{"compound": "AgZn2AlS4", "space_group": "I-42m", "method": "r2SCAN", "incompressibility [GPa]": 76}
{"compound": "TeAsCl", "space_group": "No. 186", "system": "ultrathin sheet, 2 layers", "method": "rVV10", "directional harmonic mean hole mass ⟨1/m_h*⟩⁻¹ [m_e]": 0.953}